Computed values

| compound | symmetry | method | remark | highest zone-center phonon frequency [cm-1] |
|---|---|---|---|---|
| Pb₂SnSSe₂ | P3̄m1, no. 164 | GGA-PBEsol | without LO-TO splitting | 202 |
| NbPd₇ | I4/mmm, no. 139 | GGA-PBEsol | without LO-TO splitting | 230 |
| Y₂ScGe₂ | P4/mbm, no. 127 | SevenNet-0 (machine-learned potential) | without LO-TO splitting | 159 |
| Ta₂CoSi₂ | C2/m, no. 12 | GGA-PBEsol | without LO-TO splitting | 502 |
| GaAlSb₂ | Pmn2₁, no. 31 | GGA-PBEsol | without LO-TO splitting | 312 |
| Sc2Ni3Si | P63/mmc | GGA-PBEsol | without LO-TO splitting | 391 |
| Ti5NiGa4 | P4/mmm | GGA-PBEsol | without LO-TO splitting | 270 |
| Ba₂AgCu | R3m, no. 160 | GGA-PBEsol | without LO-TO splitting | 152 |
| Ti4NiAl7 | Immm | GGA-PBEsol | without LO-TO splitting | 358 |
| Ca₄RhAg₃ | R3̄m, no. 166 | PET-OMAD-S (machine-learned potential) | without LO-TO splitting | 210 |
| Mg₃Y₃RhPd₂ | P6̄2m, no. 189 | SevenNet-l3i5 (machine-learned potential) | without LO-TO splitting | 239 |
| FrAt (francium astatide) | Pm3̄m, no. 221 | GGA-PBEsol | without LO-TO splitting | 45 |